optPBE-vdW gives the (100) surface of BaPt4Si4 [I4/m] (12.7 Å film) a work function of 4.40 eV.
AM05 predicts that Ca3YAu4 [Im-3m] has a density of electronic states g(E) within roughly 0.4 eV on either side of the Fermi level of 0.640 states/eV per atom.
DFT-r2SCAN gives NbFeP (niobium iron phosphide) [Pnma, orthorhombic] a calculated density of 7.913 g/cm^3, an average nearest-neighbor distance ⟨dNN⟩ of 2.346 Å, a unit-cell edge length a of 6.120 Å, a b-axis lattice constant of 3.576 Å, a c-axis lattice parameter of 6.893 Å and an average distance from Nb to its 16 nearest neighbors of 2.848 Å.
TM gives V(Cu)^{0} (site 2 of 3) in intermetallic RuCu3Al4 [P4/mmm, tetragonal] (vs. pure elements, 32 atoms/cell) (remark: doubtful: it includes the strain energy of another functional's geometry) a defect formation enthalpy ΔHf of 0.71 eV.
DFT-HSE06 predicts that Hg8S6TeSe [Pm, monoclinic] has a theoretical band gap of 0.24 eV.
HISS gives the (11-20) intermetallic CaY3 surface [P-6m2, hexagonal] (3.6 Å thick) (remark: doubtful: the cells may differ in a second way, such as a distortion that only some of them made, so their differences needn't come from the stated change) a work function of 2.72 eV.
DFT-PBEsol gives the (10-10) surface of Mg3Y3Au2Cu [P-62m] (13.0 Å film) a work function of 3.31 eV.
r²SCAN+rVV10 predicts that the (10-10) surface of VMoF6 [R-3] (4.5 Å film) has an E_vac − E_VBM of 6.25 eV.
DFT-HSE06 predicts that Sc5TeSe5 [P-1, triclinic] has a density of electronic states g(E) within roughly 0.4 eV on either side of the Fermi level of 0.366 states/eV per atom.
DFT (LDA) gives the (11-20) surface of CaAg2S2 [P-3m1] (4.1 Å film) a theoretical Eg (direct) of 1.090 eV.
DFT-r2SCAN predicts that a two-dimensional (2D) nanosheet of cobalt(II) telluride (CoTe) [P4/nmm, tetragonal] (thickness of 2 layers) has a density of electronic states g(E) within roughly 0.2 eV on either side of the Fermi level of 0.938 states/eV per atom.
DFT-r2SCAN gives Nb(Li)^{0} (site 1 of 3) in Li5NbO5 (lithium niobium oxide) [C2/c, monoclinic] (44 atoms per supercell) a M_tot per cell of 2 μB and a max. atomic spin moment ms of 0.805 μB.
DFT-HSE06 gives intermetallic Ag3Zn4Al4 [P-1, triclinic] a density of electronic states g(E) within roughly 0.4 eV on either side of the Fermi level of 0.259 states/eV per atom.
r²SCAN+D3(BJ) predicts that V(O)^{0} in Zr4C2NO [R-3m, rhombohedral] (vs. pure elements, 32 atoms/cell) has a defect formation enthalpy ΔHf of 5.22 eV.
DFT-r2SCAN gives V(Mg)^{0} in intermetallic Mg2CoAl3 [P63/mmc, hexagonal] (36 atoms per supercell) a density of electronic states g(E) within roughly 0.4 eV on either side of the Fermi level of 0.512 states/eV per atom.
DFT-PBEsol gives Ba3SrCa4Bi4S2 [Amm2] a CBM effective mass of 0.17 m_e.
DFT-HSE06 gives Br(S) in NiAs-type titanium(II) sulfide (substituted fraction x = 1/18) a density of electronic states g(E) within roughly 0.4 eV on either side of the Fermi level of 0.400 states/eV per atom.
DFT (LDA) gives tungsten digermanide (WGe2) [I4/mmm, tetragonal] a density of electronic states g(E) within roughly 0.4 eV on either side of the Fermi level of 0.282 states/eV per atom.
DFT-HSE06 gives V(Ga)^{0} (3-fold site) in intermetallic Sr2Au3Ga6 [P31m, trigonal] (vs. pure elements, 33 atoms/cell) (remark: doubtful: it includes the strain energy of another functional's geometry) a defect formation enthalpy ΔHf of 1.23 eV.
DFT-HSE06 predicts that the (001) surface of Nb5Ru6Pt [Immm] (6.3 Å film) has a theoretical band gap of 0.00 eV.
SevenNet-0 (machine-learned potential) predicts that CrTi2ZrN4 (chromium titanium zirconium nitride) [R3m, rhombohedral] (remark: without LO-TO splitting) has a maximum zone-center phonon frequency (no LO-TO splitting) of 598 cm^-1.
MN15-L predicts that V(Ga)^{0} in Ti3Ga2N (titanium gallium nitride) [P4132, cubic] (24 atoms per supercell) has a density of electronic states g(E) within roughly 0.4 eV on either side of the Fermi level of 0.777 states/eV per atom.
DFT-r2SCAN gives V(As)^{0} in Na4BaAs2 (sodium barium arsenide) [R-3m, rhombohedral] (vs. pure elements, 28 atoms/cell) a defect formation enthalpy ΔHf of 3.71 eV.
TASK predicts that Ba(La) in monoclinic lanthanum niobate (substituted fraction x = 1/4) has a M_tot per cell of 1.001 μB and a max. atomic spin moment ms of 0.093 μB.